Simulation summary

crystal; case; functional; net Bader charge of one oxygen atom located 1.1 Å from the centre of the defect [e]; net Bader charge of one oxygen atom located 1.8 Å from the centre of the defect [e]; net Bader charge of one silicon atom located 1.9 Å from the centre of the defect [e]; net Bader charge of one silicon atom located 2.4 Å from the centre of the defect [e]; net Bader charge of one oxygen atom located 2.4 Å from the centre of the defect [e]; net Bader charge of one oxygen atom located 2.9 Å from the centre of the defect [e]
low quartz (SiO2); vacancy-S pair (V_Si–S_O), charge -2; DFT (r2SCAN); -1.59; -1.35; 3.13; 3.22; -1.54; -1.62